Computed values

reaction Rh(cod)(Cp)* → Rh(cod)* + (Cp)* on Rh(211) precovered with 7.3 CO per nm², 1.78 nm² cell, cod: 1,5-cyclooctadiene by rev-vdW-DF2 (remark: this method missed its lab check on clean surfaces' barriers; an adsorbate's ring lies on the surface, and has nearly left its metal) => energy barrier for the surface reaction from the adsorbed initial state 0.15 eV
elementary step CH₃CH(CH₃)OH* → CH₃C(CH₃)OH* + H* on CO-covered Ru(0001) with 9.8 preadsorbed CO per nm², slab cell with a surface area of 1.02 nm² by optB88-vdW//rev-vdW-DF2 (remark: the same calculation in rev-vdW-DF2 missed its lab check on clean surfaces' barriers; the barrier may be too high, as the path starts above the reactants' lowest state; the barrier may be too low, as DFT didn't follow the whole path) => energy barrier for the surface reaction from the adsorbed initial state 1.19 eV